Computed values

## α-cristobalite SiO2(101) with 4.9 single silanols per nm², band of the Si-O stretch of OH bonded to Si (mixed with the bend of OH bonded to Si; motion of the slab's own bonds; the lower in wavenumber of 2 such; 2 modes per cell) at the reacting site after the step O-HfBr3* + H2O → O-HfBr2(OH)* + HBr (earlier: HfBr4 binds at O-H and loses Br as HBr), 1.6 nm² cell
r2SCAN+rVV10 results
remark: such values missed their lab check in r2SCAN+rVV10; the product may have lower forms
min. harmonic freq. in the band: 890 cm⁻¹
highest harmonic normal-mode frequency within the band: 912 cm⁻¹
harmonic vibrational frequency for an electric field normal to the surface: 906 cm⁻¹
ω_harm (E ∥ surface): 895 cm⁻¹